DFT results

HSE06 run on HfZrO4 (Pc), Sr on Hf's site next to interstitial H, polar orthorhombic phase, Hf and Zr in alternate (001) planes, charge 0, spin 1/2, about C1 symmetry, nucleus: Sr with 8 O at 2.30 to 3.03 Å and 1 H at 2.81 Å, part of the defect, 2.32 Å from the atom with the most spin (remark: this charge is never the stable one; the isotropic part lacks core polarization) finished: smallest-magnitude principal value of the ⁸⁷Sr hyperfine tensor = -12.9 MHz, ⁸⁷Sr principal hyperfine coupling constant of intermediate magnitude = -12.9 MHz, largest-magnitude principal value of the ⁸⁷Sr hyperfine tensor = -34.4 MHz
r2SCAN run on amorphous indium-zinc oxide (1:3 In:Zn), O atom (bonded to 3 In and 1 Zn; 3.62 Å from the defect) at an O vacancy (charge 0; the missing O was bonded to 3 In and 1 Zn; nearest metals In at 1.8 Å, In at 2.0 Å, Zn at 2.5 Å, In at 2.7 Å and In at 3.5 Å) (remark: such values missed their lab check; a learned potential made the glass; it may ionize in a larger cell) finished: C_Q(¹⁷O) = -1.73 MHz, asymmetry parameter of the nuclear quadrupole interaction = 0.32
rev-vdW-DF2 run on reaction NiCp(NO)* → Ni(cyclo[CCHCHCHCH])(NO)* + H* on Al-terminated Ni2Al3(10-11) (remark: this method puts whole depositions too far uphill) finished: ΔE_rxn (species adsorbed separately) = -0.08 eV
LAK on r2SCAN geometries run on rutile GeO2 (P42/mnm) with Sb on 4.17% of the Ge sites (1.5×10²¹ cm⁻³), periodic array of neutral dopants, at the undoped r2SCAN lattice, no spin-orbit coupling (remark: not checked against measurements) finished: ΔEV on doping (host-core aligned) = -0.072 eV, spectral weight retained by the valence band edge = 99 %, percentage contribution of antimony to the valence band maximum (VBM) = 0.0 %, EC(doped) − EC(undoped) with the host cores aligned = -0.116 eV, remaining spectral weight at the bottom of the conduction band = 99 %, Sb share of the CB edge = 5.8 %
r2SCAN on HSE06 geometries run on diamond-cubic Ge, S–In defect pair (S_Ge–In_Ge), at the measured lattice, charge 0, spin 1/2, about C3v symmetry, nucleus: Ge with 4 Ge at 2.45 to 2.46 Å, 2.45 Å from the atom with the most spin, mean of 6 alike (remark: the cell is far too small for this state; sensitive to the k-mesh) finished: spin density integrated over the atom's Voronoi cell = 0.014 electrons
HSE06 run on Pb₂ZrTiO₆ (R3m), Sc-for-Zr substitution (remark: this charge state isn't settled) finished: shortest Sc–O bond length, q = +3 = 1.99 Å, off-center displacement of Sc (charge state +3) = 0.34 Å, shortest Sc–O bond length, q = -1 = 2.02 Å, off-center displacement of Sc (charge state -1) = 0.10 Å
HISS run on unsaturated bond on a Ge atom bonded to three other Ge atoms, close to the interface of GeO₂ on Ge(110), distance from interface 2 into the Ge: 0.7 Å (remark: one site in one model; one charge is only metastable; the same calculation in HSE06 failed its lab check on Si and SiC) finished: trap energy ET − EV for the +1/0 transition, referenced to the Ge valence band = -0.15 eV
harmonic transition-state theory on optB88-vdW//rev-vdW-DF2 run on the reaction BH2N(C(CH3)(NCH3))(CH3)* → Me-amd* + BH2* on Ru(0001), Me-amd: N,N'-dimethylacetamidinate (remark: the same calculation in rev-vdW-DF2 missed its lab check on barriers; a lower, chelated state may have been missed) finished: log10(k1/s⁻¹), forward step, T = 200 °C = 5.1, log10(k1/s⁻¹), forward step, T = 300 °C = 6.7, log10(k1/s⁻¹), forward step, T = 400 °C = 7.8
r2SCAN run on Cu (Fm-3m), ordered alloy with Cd on 1 of 16 Cu sites, charge-neutral Cu₁₅Cd supercell (Im-3m) under uniaxial tensile stress along [110] finished: deformation energy ΔE at 1% strain in tension = 0.5 meV/atom, deformation energy ΔE at 2.5% strain in tension = 2.7 meV/atom, deformation energy ΔE at 5% strain in tension = 9.1 meV/atom, deformation energy ΔE at 6.2% strain in tension = 12.9 meV/atom, deformation energy ΔE at 7.5% strain in tension = 16.7 meV/atom, deformation energy ΔE at 10% strain in tension = 23.7 meV/atom
r2SCAN ΔSCF run on monoclinic HfO₂ (P2₁/c), vacancy–Sr defect pair (v_O–Sr_Hf), charge -2, on the O site with 3 Hf at 2.04 to 2.14 Å, atom: Sr with 6 O at 2.28 to 2.56 Å, part of the defect (remark: such values missed their lab check, which had only other elements) finished: ΔEB(Sr 3d) relative to Sr_Hf (q = -2) = 0.11 eV, Sr 3d initial-state CLS vs. Sr_Hf (q = -2) = 0.36 eV, Sr 3d XPS shift due to final-state effects (referenced to strontium substituting for hafnium in the -2 charge state) = -0.25 eV
PBEsol ΔSCF on r2SCAN geometries run on c-BAs, Si–Si defect pair (Si_B–Si_B), charge 0, atom: As with 2 B at 1.99 Å and 2 Si at 2.27 to 2.28 Å, 2.3 Å from the defect (remark: such values missed their lab check; one k-point can split like atoms by about 0.3 eV) finished: As 3d binding energy shift with respect to the pristine bulk = -0.49 eV
HSE06 run on InGaZnO₄ (P2/m), vacancy–Al defect pair (v_Zn–Al_Zn), cation-ordered cell, M = 1 μB at charge 0, M = 0 μB at charge -1 (remark: one charge is never the lowest (negative U); the carrier changes its orbital on the way; such barriers missed their lab check, and real ones can be far lower) finished: classical electron capture barrier at charge 0 from the configuration coordinate diagram = 0.11 eV, Marcus activation energy for electron capture by the defect in charge state 0 = 0.25 eV, Marcus barrier height for hole trapping at the defect with charge -1 = 0.02 eV
HSE06-D3(BJ)//r2SCAN+rVV10 with a ωB97M-V cluster correction run on (101) surface of α-cristobalite SiO₂ with 4.9 Q³ silanols per nm², reaction O-GeMe3* + H → O-GeMe2* + CH4 (ligand's removal by a hydrogen atom; following O-H* + GeMe4 → O-GeMe3* + CH4; the grafted Ge is bonded to one O of the surface), 1.63 nm² supercell (remark: not checked against measurements) finished: ΔE_ads of the pre-reaction complex (negative when bound) = 0.02 eV, net energy change from isolated reactants to isolated products = -1.11 eV, reaction energy ΔEr before product desorption, referenced to the separated reactants = -1.29 eV, desorption energy E_des of the gaseous product = 0.18 eV
PBEsol on r2SCAN geometries run on Ta₂AlC (P6₃/mmc), Ag interstitial defect (remark: not checked against measurements) finished: Ag defect formation energy (reference: elemental bulk Ag) = 2.06 eV
HSE06 on r2SCAN geometries run on amorphous 4:2:3 indium-gallium-zinc oxide, O atom (bonded to 1 Ga and 2 Zn; 3.63 Å from the defect) at an O vacancy (charge 0; the missing O was bonded to 2 In and 2 Zn; nearest metals Zn at 1.8 Å, In at 1.9 Å, Zn at 2.1 Å, In at 2.4 Å and Ga at 3.4 Å) (remark: such values missed their lab check; a learned potential made the glass) finished: C_Q(¹⁷O) = 4.72 MHz
HSE06 run on interstitial O near the interface of amorphous HfO2 on amorphous InGaZn4O7, 0.3 Å into the amorphous HfO2 from interface 2, bonded to 1 O at charge +2, bonded to 1 Hf + 1 In + 1 Zn at charge -2 (remark: one site in one model; this method missed its lab check) finished: isotropic O-17 hyperfine coupling constant of the atom with the largest spin density, charge state -1 = -55.2 MHz